Task: estimate the r²SCAN result for the (321) surface of Nb3Sb4Te3 (Im-3m).
Answer: work function 4.49 eV